First-principles data

## amorphous InGaZnO4 of low density (5.53 g/cm³), Ga atom (with a share of the trapped electrons; neighbours O at 1.86, 1.87 and 1.89 Å; nearest metal Zn at 2.50 Å; 1.62 Å from the defect) at an O vacancy (charge 0; the missing O was bonded to 2 In, 1 Ga and 1 Zn; nearest metals Zn at 1.5 Å, Ga at 1.6 Å, In at 2.3 Å, In at 2.6 Å and Zn at 3.8 Å)
r²SCAN results
remark: such values missed their lab check; a learned potential made the glass; the sign means little, as η is near 1
C_Q (e²qQ/h) of ⁷¹Ga: 3.6 MHz
η (EFG): 0.95